DFT results

We ran r²SCAN+rVV10 on BaAc₅Se₈ (space group #82) and found that its formation energy is -2.4 eV per atom. We ran DFT-r2SCAN on the (101) surface of AgAlTe2 (space group I-42d) and found that its surface energy is 0.3 J/m².